Computed values

α-cristobalite SiO₂(101) slab terminated by 4.9 single Si–OH groups per nm² of surface, etch step (*O)SiF3 + MeOH(g) → *OH + SiF3(OCH3)(g) (MeOH breaking the last Si-O back bond; once the site has reacted with 2 HF), 1.63 nm² surface cell by HSE06-D3(BJ)//r²SCAN+rVV10 (remark: r2SCAN+rVV10 missed its lab check on barriers; a higher saddle may lie on the way; the saddle covers only a later part of the step) → activation energy from the adsorbed state 1.36 eV, E_TS (relative to separated reactants) 0.62 eV
pair of neutral Co and Lu atoms in vacuum, lowest potential curve found, separated-atom asymptote set to zero by scalar-relativistic CCSD(T) (remark: not checked against measurements; less sure, as one determinant describes the pair poorly) → two-body interaction energy at 1.4 Å separation 12.24 eV, two-body interaction energy at 1.5 Å separation 6.046 eV
gas-phase ion-pair formation e⁻ + NEtMe → C2H5⁻ + NMe⁺ (rearranged) + e⁻, parent molecule: ethylmethylaminyl radical by PBE0-D3(BJ)//ωB97X-D3(BJ) (remark: not checked against measurements) → 0 K thermochemical limit for the reaction 11.08 eV
a-InGaZnO₄ cooled at a rate of 3 × 10¹² K/s, Ga atom (bonded to 4 O; 3.48 Å from the defect) at an O vacancy holding one H (charge -1; as H on metal; the missing O was bonded to 3 Ga; nearest metals Ga at 1.9 Å, Ga at 2.4 Å, Ga at 2.5 Å, Ga at 2.7 Å and Zn at 3.4 Å) by HSE06 on r²SCAN geometries (remark: such values missed their lab check; a learned potential made the glass; it may ionize in a larger cell; metals trap two of the electrons, and in HSE06 such forms are almost never as stable as charge +1) → ⁷¹Ga quadrupolar coupling constant C_Q 21.7 MHz
AlMe2Cl adsorbed on 4H-SiC(0001), with one H on each top Si atom, molecularly adsorbed at 1.02 per nm² by RPBE-D3//r²SCAN+rVV10 (remark: not checked against measurements; counts from the monomer, though the vapour can be largely dimers) → adsorption energy (negative if bound) -0.40 eV
orthorhombic SrPtIn (Pnma), r²SCAN meta-GGA geometry, axes labelled c, a, b from longest to shortest by LAK + Boltzmann transport with a constant mean free path (remark: not checked against measurements) → orbital magnetoresistance with the field perpendicular to the current (three-axis average, field × mean free path = 100 T nm) 2.7 %, orbital magnetoresistance with the field perpendicular to the current (three-axis average, field × mean free path = 1000 T nm) 63 %, three-axis-averaged longitudinal orbital magnetoresistance at Bλ = 100 T·nm 1.4 %, three-axis-averaged longitudinal orbital magnetoresistance at Bλ = 1000 T·nm 23 %
bare W(110), Mo atom (in ClMoO2; bonded to 2 O and Cl, and to W of the surface) of the adsorbed product of the step MoO2Cl2 → MoO2Cl* + Cl*, coverage 0.88 per nm² by r²SCAN ΔSCF on r²SCAN+rVV10 geometries (remark: not checked against measurements; the product may have lower forms; less sure for a transition metal in a compound) → vacuum-referenced Mo 3d5/2 binding-energy shift (work function of the adsorbate-free surface added) vs. gas-phase MoO₂Cl₂ (Mo bonded to 2 O and 2 Cl) -6.16 eV, Mo 3d5/2 initial-state CLS (vs. Mo bonded to 2 O and 2 Cl in gas-phase MoO₂Cl₂, adsorbate-free surface work function added) -2.15 eV, final-state (screening) part of the Mo 3d5/2 shift (relative to Mo bonded to 2 O and 2 Cl in gaseous MoO2Cl2, after adding the adsorbate-free surface's work function) -4.01 eV
amorphous indium gallium zinc oxide with an atomic ratio of In:Ga:Zn = 2:1:3, Zn atom (with a share of the trapped electrons; neighbours O at 1.96, 2.01 and 2.07 Å; nearest metal In at 2.59 Å; 3.77 Å from the defect) at an O vacancy holding one H (charge -1; as H on metal; the missing O was bonded to 2 In and 2 Zn; nearest metals Zn at 1.9 Å, In at 1.9 Å, Zn at 2.3 Å, In at 2.6 Å and Zn at 3.7 Å) by r²SCAN ΔSCF (remark: not checked against measurements; a learned potential made the glass; it may ionize in a larger cell; metals trap two of the electrons, and in HSE06 such forms are almost never as stable as charge +1; without the cell's charged background, about 0.2 eV higher per unit of positive charge) → ΔE_B(Zn 2p) with respect to the pristine-film Zn average 0.17 eV
clean TiN(100), O atom (bonded to C and Hf, and to Ti of the surface; one of 4 alike) of intact adsorbed Hf(OMe)4, coverage 0.86 × 10¹⁴ cm⁻² by r²SCAN on r²SCAN+rVV10 geometries → initial-state Bader charge of O (no core hole) -1.26 e
the aqueous equilibrium [Hf(OH)6]²⁻ + C2H2O4 ⇌ [Hf(C2O4)(OH)4]²⁻ + 2 H2O, ligand, in any protonation state: oxalate by ωB97M-V/C-PCM//B3LYP-D4 with no outer waters (remark: not checked against measurements, and ωB97M-V/SMD's mean absolute error on binding constants is 8.1 log units) → common logarithm of the reaction equilibrium constant at 25 °C 28.4
gas-phase dissociative electron attachment e⁻ + Si(NMe2)3(OH) → Si(NMe2)3 + OH⁻ by ωB97M-V//ωB97X-D3(BJ) (remark: not checked against measurements) → 0 K thermochemical limit for the reaction 4.09 eV
supported Pd_5 cluster on a single layer of WSe₂, no reaction with the surface by r²SCAN+rVV10 (remark: this method missed its lab check) → energy of the heaped or upright form less the flat-lying form -0.35 eV
(010) surface of YF₃, ligand transfer F* + SiCl2(CH3)2 → Cl* + SiFCl(CH3)2, which hands Cl to a top Y atom (originally bonded to 8 F), 1.66 nm² surface cell by HSE06-D3(BJ)//r²SCAN+rVV10 (remark: r2SCAN+rVV10 missed its lab check on barriers; a higher saddle may lie on the way; the saddle covers only a later part of the step) → activation energy from the adsorbed state 0.53 eV, E_TS relative to the separated reactants -0.11 eV, overall barrier height with desorption, max(E_j − E_i) for state j after state i 0.73 eV
the gas-phase reaction [GaH2Cl]2 → 2 GaH2Cl by CCSD(T)//PBE0-D3(BJ) (remark: not checked against measurements) → reaction enthalpy for dissociation at 298 K 106.6 kJ/mol
gaseous FNO⁺, doublet, in loosely held pieces, cation of: nitrosyl fluoride by ωB97X-D3(BJ) → Hirshfeld partial charge on nitrogen 0.54 e, Hirshfeld partial charge on oxygen 0.41 e, Hirshfeld partial charge on fluorine 0.06 e, Hirshfeld spin density on N 0.00, Hirshfeld spin density on O 0.00, Hirshfeld spin density on F 1.00
Si–Ge bond cleavage in SiH₂(GeH₃)-GeH₃ (SiGe cluster model) by HF with acetic acid in aqueous solution, 3 extra explicit H2O, [preassociated etchant] = 1 M, associative mechanism by r²SCAN-D4/SMD//B3LYP-D4 (remark: this method missed its lab check) → ΔG of the reactant complex vs. separated reactants (25 °C) 32.9 kJ/mol, relative Gibbs free energy of TS1 (Si-F bond forming and 2 H transfers, 25 °C, separated reactants set to zero) 71.7 kJ/mol, ΔG for forming the first intermediate, an adduct, from the separate reactants at 25 °C 73.1 kJ/mol, Gibbs free energy of the second intermediate (bond cleaved, new group on the central atom) relative to the separated reactants at 25 °C 94.5 kJ/mol, ΔG(separated reactants → product complex) at 25 °C -25.8 kJ/mol
N(CH₃)₂-covered Si-terminated (101̄1) surface of hexagonal MoSi₂, surface cell area 1.07 nm² by rev-vdW-DF2 (remark: not checked against measurements; the surface itself rearranges; at best metastable in rev-vdW-DF2; may be far too high, as forms that rebuild the surface were set aside) → adlayer energy of formation normalized per adsorbate, 7.5 adsorbates per nm², reference gases CH₄, NH₃ and H₂ 2.45 eV
rutile GeO2 (P42/mnm), vacancy on O's site, charge +2, no free-carrier scattering, 1e20 defects/cm³, averaged over directions by r²SCAN + T-matrix and Boltzmann transport (remark: this method missed its lab check on dopants that give free carriers; the defect's scattering is probably a little low; a lower structure may have been missed; this charge state may not be the stable one) → κ_ph at 300 K for a 20 nm phonon-boundary scattering length 13.2 W/m-K, κ_ph at 300 K for a 100 nm phonon-boundary scattering length 22.4 W/m-K, κ_ph at 300 K for a 1000 nm phonon-boundary scattering length 33.6 W/m-K
pristine Mo(110), bis(acetylacetonato)dioxomolybdenum adsorbed on a full inhibitor layer of butanethiol (bound by BuSH → C4H9S* + ½ H2; 5.9 per nm²), 1.54 nm² supercell by transition-state theory on optB88-vdW//r²SCAN+rVV10 (remark: not checked against measurements; with estimated vibrations) → molecular desorption activation energy from the local Arrhenius slope at 250 °C 0.83 eV, lg(k_des/s⁻¹), molecular desorption, T = 150 °C 8.7, lg(k_des/s⁻¹), molecular desorption, T = 250 °C 10.6, lg(k_des/s⁻¹), molecular desorption, T = 350 °C 11.8
Ge, migration of the B interstitial, path: the lowest for long-range travel, charge +1 by r2SCAN meta-GGA → E_m 0.57 eV
cubic RuAl (Pm3̄m), cobalt on a ruthenium site at an antiphase domain boundary lying on (112), R = 1/2[111̄], after in-plane sliding away from the ideal structure by RPBE on r²SCAN geometries (remark: not checked against measurements; the guest's magnetic state differs between sites; this method finds another magnetic state) → ΔE_seg (site adjacent to the fault plane, nearest position, negative = segregation favored) 0.021 eV
HCl on chlorine-covered, Al-terminated θ-CuAl₂(001) (Cl coverage 9.6 nm⁻²), surface cell area 1.46 nm² by rev-vdW-DF2 (remark: the surface itself rearranges; the layer has a lower arrangement that the search missed; may include a further rebuilding of the surface) → net Bader charge of the adsorbate -0.03 e, work function shift upon adsorption 0.06 eV, highest harmonic wavenumber of the adsorbate 2541 cm-1
amorphous Si3N4 with 4.3 NH2 and 4.3 NH per nm², reaction C7H5O2* + H* → PhCOOH at a full inhibitor layer of benzoic acid (bound by PhCOOH + NH2* → C7H5O2* + NH3; 4.3 per nm²), 1.16 nm² cell by transition-state theory on rev-vdW-DF2//r²SCAN+rVV10 (remark: r2SCAN+rVV10 missed its lab check on layers' densities and losses; its edge-sharing tetrahedra may be unusually reactive; one patch of a glass that a learned potential made; other bonds change too; the slab has a lower form) → E_a for desorption of the gaseous product (Arrhenius, 250 °C) 0.85 eV, log10(k_des/s⁻¹) of the gaseous product at 250 °C 9.8
gaseous GaH2(NMe3), name: dihydrido(trimethylamine)gallium by ωB97X-D3(BJ) → zero-point vibrational energy (ZPVE) 3.719 eV